Computed values

InGaZnO4 (amorphous, low density, 5.24 g/cm³), Ga atom (bonded to 4 O; 3.23 Å from the defect) at interstitial H (charge -1; as a hydroxyl; nearest metals Zn at 2.4 Å, In at 2.6 Å, In at 3.0 Å, Ga at 3.2 Å and Ga at 3.2 Å)
functional: LAK on r2SCAN geometries
remark: such values missed their lab check; a learned potential made the glass; metals trap two of the electrons, and in HSE06 such forms are almost never as stable as charge +1; includes a lasting rearrangement of the glass
nuclear quadrupole coupling constant C_Q of ⁷¹Ga: -21.5 MHz